First-principles data

scalar-relativistic LDA predicts that a neutral Cl atom interacting with a neutral Cr atom in vacuum (lowest potential curve found, separated-atom asymptote set to zero) (remark: not checked against measurements) has an interaction energy (0.2 Å apart) of 7835.9 eV, an interaction energy (0.25 Å apart) of 4991.3 eV, an interaction energy (0.3 Å apart) of 3271.1 eV, an interaction energy (0.35 Å apart) of 2228.9 eV, an interaction energy (0.4 Å apart) of 1566.2 eV and an interaction energy (0.45 Å apart) of 1127.9 eV.
scalar-relativistic Hartree-Fock predicts that an isolated pair of neutral In and Tl atoms (lowest electronic state found, relative to the separate atoms) (remark: not checked against measurements) has an interaction energy (0.4 Å apart) of 8667.4 eV, an interaction energy (0.45 Å apart) of 6063.4 eV, an interaction energy (0.5 Å apart) of 4394.0 eV, an interaction energy (0.6 Å apart) of 2477.5 eV, an interaction energy (0.7 Å apart) of 1441.0 eV and an interaction energy (0.8 Å apart) of 861.1 eV.
scalar-relativistic MP2 gives a neutral Li atom interacting with a neutral Na atom in vacuum (lowest potential curve found, separated-atom asymptote set to zero) (remark: not checked against measurements) an interaction energy (2 Å apart) of 0.319 eV, an interaction energy (2.2 Å apart) of -0.119 eV and an interaction energy (2.4 Å apart) of -0.399 eV.
scalar-relativistic PBE0 gives a neutral Ti atom interacting with a neutral Ta atom in vacuum (lowest potential curve found, separated-atom asymptote set to zero) (remark: not checked against measurements) an interaction energy (0.7 Å apart) of 629.7 eV, an interaction energy (0.8 Å apart) of 362.8 eV and an interaction energy (0.9 Å apart) of 213.1 eV.
scalar-relativistic ωB97M-V predicts that a neutral Zr atom interacting with a neutral Sn atom in vacuum (lowest potential curve found, separated-atom asymptote set to zero) (remark: not checked against measurements) has an interaction energy (0.7 Å apart) of 992.7 eV, an interaction energy (0.8 Å apart) of 590.7 eV, an interaction energy (0.9 Å apart) of 364.5 eV, an interaction energy (1 Å apart) of 234.6 eV, an interaction energy (1.1 Å apart) of 155.7 eV and an interaction energy (1.2 Å apart) of 105.0 eV.
scalar-relativistic Hartree-Fock gives a neutral K atom interacting with a neutral Lu atom in vacuum (lowest potential curve found, separated-atom asymptote set to zero) (remark: not checked against measurements) an interaction energy (1.3 Å apart) of 50.03 eV, an interaction energy (1.4 Å apart) of 36.11 eV, an interaction energy (1.5 Å apart) of 26.38 eV, an interaction energy (1.6 Å apart) of 19.47 eV, an interaction energy (1.8 Å apart) of 10.84 eV and an interaction energy (2 Å apart) of 6.324 eV.
scalar-relativistic LDA gives a neutral Li atom interacting with a neutral Zn atom in vacuum (lowest potential curve found, separated-atom asymptote set to zero) (remark: not checked against measurements) an interaction energy (0.7 Å apart) of 70.80 eV, an interaction energy (0.8 Å apart) of 43.30 eV, an interaction energy (0.9 Å apart) of 27.54 eV, an interaction energy (1 Å apart) of 18.30 eV, an interaction energy (1.1 Å apart) of 12.63 eV and an interaction energy (1.2 Å apart) of 8.967 eV.
scalar-relativistic LDA predicts that a neutral Kr atom interacting with a neutral Nb atom in vacuum (lowest potential curve found, separated-atom asymptote set to zero) (remark: not checked against measurements) has an interaction energy (0.7 Å apart) of 716.0 eV, an interaction energy (0.8 Å apart) of 450.3 eV, an interaction energy (0.9 Å apart) of 292.0 eV, an interaction energy (1 Å apart) of 191.7 eV, an interaction energy (1.1 Å apart) of 126.9 eV and an interaction energy (1.2 Å apart) of 85.02 eV.
scalar-relativistic PBE0 predicts that a neutral Cd atom interacting with a neutral Ir atom in vacuum (lowest potential curve found, separated-atom asymptote set to zero) (remark: not checked against measurements) has an interaction energy (0.9 Å apart) of 449.3 eV and an interaction energy (1 Å apart) of 281.4 eV.
scalar-relativistic LDA predicts that a neutral Zr atom interacting with a neutral Mo atom in vacuum (lowest potential curve found, separated-atom asymptote set to zero) (remark: not checked against measurements) has an interaction energy (0.7 Å apart) of 815.0 eV, an interaction energy (0.8 Å apart) of 497.2 eV, an interaction energy (0.9 Å apart) of 299.9 eV, an interaction energy (1 Å apart) of 179.1 eV, an interaction energy (1.1 Å apart) of 106.4 eV and an interaction energy (1.2 Å apart) of 62.20 eV.
scalar-relativistic Hartree-Fock gives a neutral Sc atom interacting with a neutral Zr atom in vacuum (lowest potential curve found, separated-atom asymptote set to zero) (remark: not checked against measurements) an interaction energy (0.6 Å apart) of 856.9 eV, an interaction energy (0.7 Å apart) of 522.1 eV, an interaction energy (0.8 Å apart) of 322.8 eV, an interaction energy (0.9 Å apart) of 201.8 eV, an interaction energy (1 Å apart) of 130.6 eV and an interaction energy (1.1 Å apart) of 85.71 eV.
scalar-relativistic MP2 gives a neutral Ru atom interacting with a neutral W atom in vacuum (lowest potential curve found, separated-atom asymptote set to zero) (remark: not checked against measurements; lacks spin-orbit coupling, which matters here; less sure, as one determinant describes the pair poorly; far from CCSD(T), as second order isn't enough) an interaction energy (2 Å apart) of -6.998 eV.